{"compound": "calcium indium oxide Ca4In2O", "space_group": "I4_1/amd", "method": "r2SCAN meta-GGA", "real dielectric function ε1(633 nm)": -0.11, "optical dielectric constant (imaginary part, 633 nm)": 20}
{"compound": "SrSnSiS4", "space_group": "P21/m", "method": "r2SCAN meta-GGA", "energy above the convex hull [meV/atom]": 44, "cohesive energy Ec [eV per atom]": 4.25, "ρ [g/cm^3]": 3.52, "formation energy with SOC [eV per atom]": -1.167}
{"compound": "Hf6ZnAl2", "space_group": "P-62m", "method": "r2SCAN meta-GGA", "spectral reflectance R(λ) at 450 nm [%]": 50, "spectral reflectance R(λ) at 550 nm [%]": 58, "spectral reflectance R(λ) at 633 nm [%]": 58, "spectral reflectance R(λ) at 650 nm [%]": 59}
{"compound": "lead manganese rhenium oxide Pb2MnReO6", "space_group": "C2/m", "method": "r²SCAN+U", "ΔEf [eV per atom]": -1.69}